gaseous Lu(OH)2, name: dihydroxolutetium | PBE0-D3(BJ)//ωB97X-D3(BJ) (remark: not checked against measurements) | vertical IP: 6.21 eV | IE_ad: 6.11 eV | vertical electron affinity: 0.76 eV | adiabatic electron affinity (EA_a): 0.82 eV | anion VDE: 0.84 eV
gaseous SiMe2Br, name: bromodimethylsilicon | B2GP-PLYP-D3(BJ)//ωB97X-D3(BJ) (remark: not checked against measurements) | vertical IP: 7.75 eV | IE_ad: 6.65 eV | vertical electron affinity: 0.79 eV | adiabatic electron affinity (EA_a): 1.57 eV | anion VDE: 2.25 eV
gaseous Fe(CO)3, name: tricarbonyliron | CCSD(T)//ωB97X-D3(BJ) (remark: not checked against measurements; a large triples correction; spin-contaminated) | vertical IP: 7.50 eV
gaseous OsO2F, name: fluorodioxoosmium | PBE0-D3(BJ)//ωB97X-D3(BJ) (remark: not checked against measurements) | vertical IP: 10.54 eV | IE_ad: 10.28 eV | vertical electron affinity: 2.26 eV | adiabatic electron affinity (EA_a): 2.48 eV | anion VDE: 2.82 eV
gaseous GaCl2(SMe), name: dichloro(methanethiolato)gallium | CCSD(T)//ωB97X-D3(BJ) (remark: not checked against measurements) | vertical IP: 9.89 eV | IE_ad: 9.47 eV | vertical electron affinity: 0.15 eV | adiabatic electron affinity (EA_a): 1.45 eV | anion VDE: 2.68 eV
gaseous SiH(OSiH3), name: hydrido(siloxo)silicon | ωB97M-V//ωB97X-D3(BJ) (remark: not checked against measurements) | vertical IP: 8.99 eV | IE_ad: 8.38 eV | vertical electron affinity: 0.32 eV | adiabatic electron affinity (EA_a): 0.59 eV | anion VDE: 0.81 eV
gaseous OF, name: oxygen monofluoride | ωB97M-V//ωB97X-D3(BJ) (remark: not checked against measurements) | vertical IP: 13.01 eV | vertical electron affinity: 1.76 eV | anion VDE: 2.55 eV
gaseous BOBr, name: bromooxoboron | B2GP-PLYP-D3(BJ)//ωB97X-D3(BJ) (remark: not checked against measurements) | vertical IP: 12.32 eV | IE_ad: 12.16 eV | adiabatic electron affinity (EA_a): 0.38 eV | anion VDE: 2.13 eV
gaseous ZnMe(iPr), name: isopropyl(methyl)zinc | ωB97M-V//ωB97X-D3(BJ) | vertical IP: 8.65 eV
gaseous NbI4, name: niobium tetraiodide | B2GP-PLYP-D3(BJ)//ωB97X-D3(BJ) (remark: not checked against measurements) | vertical IP: 6.66 eV | IE_ad: 6.75 eV | adiabatic electron affinity (EA_a): 2.72 eV
gaseous InMe2, name: dimethylindium | ωB97M-V//ωB97X-D3(BJ) (remark: not checked against measurements) | vertical IP: 6.83 eV | IE_ad: 5.82 eV | vertical electron affinity: 0.79 eV | adiabatic electron affinity (EA_a): 1.23 eV | anion VDE: 1.46 eV
gaseous MnCl2, name: manganese dichloride | B2GP-PLYP-D3(BJ)//ωB97X-D3(BJ) (remark: not checked against measurements) | vertical IP: 11.00 eV